With DFT-PBEsol, we obtain for a neutral In-on-Al antisite (InAl) (site 3 of 6) in InAl$_{6}$P$_{4}$As$_{3}$ (R3m, No. 160) (42-atom supercell, elemental reference states) (remark: doubtful: it relaxed to a cell whose proportions differ from the given one's by over 8%) a formation energy E$_{f}$ of 0.60 eV.
With DFT-r2SCAN, we obtain for SrMg$_{2}$Ir$_{2}$ (100) (I4/mmm, No. 139) (d$_{slab}$ = 6.5 Å) a mean nearest-neighbor separation of 2.629 angstrom, a film thickness measured between the outermost atomic centers of 4.485 angstrom and a minimum atomic pair distance r$_{min}$ of 2.406 angstrom.
Calculations on Ni substituting for Ag (site 3 of 4) in Ag2Cu3In (P3m1) (1 in 16) with DFT-r2SCAN yield a density of states within about 0.4 eV of the Fermi energy of 0.316 states/eV per atom.
Calculations on Zr4Zn6Al3Sn3 (Fmmm) with DFT-r2SCAN yield a density of states within about 0.4 eV of the Fermi energy of 0.274 states/eV per atom.